DFT results

DFT (r2SCAN) gives Ag1 S2 Y1 [P2/m, no. 10] an elastic constant C11 of 95.7 GPa, an elastic constant C12 of 50.1 GPa, an elastic constant C13 of 33.4 GPa, an elastic constant C22 of 121 GPa, an elastic constant C23 of 38.8 GPa and an elastic constant C33 of 98.0 GPa.
DFT (r2SCAN) predicts that Ga5 Hf1 Zn2 [C2/m, no. 12] has an elastic constant C44 of 56.1 GPa, an elastic constant C55 of 41.0 GPa, an elastic constant C66 of 27.6 GPa, an elastic constant C15 of -18.9 GPa, an elastic constant C25 of -8.3 GPa and an elastic constant C35 of -26.7 GPa.
DFT (r2SCAN) predicts that YNiSi [Pnma] has an elastic constant C44 of 91.5 GPa, an elastic constant C55 of 71.4 GPa and an elastic constant C66 of 64.6 GPa.
r2SCAN+U predicts that Ba2YCr2F11 [P32] has an elastic constant C15 of -0.9 GPa.
DFT (r2SCAN) predicts that Au2 Pd3 Sc2 [C2/m, no. 12] has an elastic constant C44 of 76.3 GPa, an elastic constant C55 of 51.2 GPa, an elastic constant C66 of 75.3 GPa, an elastic constant C15 of -14.0 GPa, an elastic constant C25 of -0.7 GPa and an elastic constant C35 of 5.5 GPa.
r2SCAN+rVV10 gives C8H5BrO4 [P-1] an elastic constant C45 of 9.4 GPa, an elastic constant C46 of 8.0 GPa and an elastic constant C56 of 6.8 GPa.
DFT (r2SCAN) predicts that MgInGa2 [P4/mmm] has an elastic constant C11 of 70.6 GPa, an elastic constant C12 of 48.2 GPa, an elastic constant C13 of 39.8 GPa, an elastic constant C33 of 82.9 GPa, an elastic constant C44 of 14.0 GPa and an elastic constant C66 of 10.0 GPa.
DFT (r2SCAN) predicts that Ag2 O8 Pt3 [C2/m, no. 12] has an elastic constant C44 of 49.7 GPa, an elastic constant C55 of 24.2 GPa, an elastic constant C66 of 22.0 GPa, an elastic constant C15 of -1.1 GPa, an elastic constant C25 of -12.9 GPa and an elastic constant C35 of -37.5 GPa.
DFT (r2SCAN) gives orthorhombic calcium hafnate [Pnma, no. 62] an elastic constant C44 of 90.9 GPa, an elastic constant C55 of 109 GPa and an elastic constant C66 of 103 GPa.
r2SCAN+rVV10 gives La4Bi2SbP [P2/m] an elastic constant C46 of 18.3 GPa.
r2SCAN+rVV10 predicts that Cu1 In1 Se4 Sn1 [I-4, no. 82] has an elastic constant C16 of 1.0 GPa.
r2SCAN+rVV10 gives C8H7CoN3OS2 [P-1, no. 2] an elastic constant C11 of 34.1 GPa, an elastic constant C12 of 16.3 GPa, an elastic constant C13 of 12.4 GPa, an elastic constant C22 of 46.9 GPa, an elastic constant C23 of 7.6 GPa and an elastic constant C33 of 22.5 GPa.
DFT (r2SCAN) gives Ir1 Ni2 W1 [I-4m2, no. 119] an elastic constant C11 of 391 GPa, an elastic constant C12 of 258 GPa, an elastic constant C13 of 251 GPa, an elastic constant C33 of 463 GPa, an elastic constant C44 of 150 GPa and an elastic constant C66 of 199 GPa.
DFT (r2SCAN) gives Sb3 Si3 Zr10 [P-62m, no. 189] an elastic constant C11 of 202 GPa, an elastic constant C12 of 118 GPa, an elastic constant C13 of 53.4 GPa, an elastic constant C33 of 239 GPa and an elastic constant C44 of 42.7 GPa.
DFT (r2SCAN) predicts that As4 Au1 Ba2 Cu3 [P-4m2, no. 115] has an elastic constant C11 of 105 GPa, an elastic constant C12 of 63.4 GPa, an elastic constant C13 of 55.8 GPa, an elastic constant C33 of 114 GPa, an elastic constant C44 of 45.5 GPa and an elastic constant C66 of 27.9 GPa.
r2SCAN+rVV10 gives C4H9N9O5 [P-1, no. 2] an elastic constant C24 of 0.7 GPa, an elastic constant C25 of 0.9 GPa, an elastic constant C26 of 2.1 GPa, an elastic constant C34 of 10.5 GPa, an elastic constant C35 of 5.9 GPa and an elastic constant C36 of 8.8 GPa.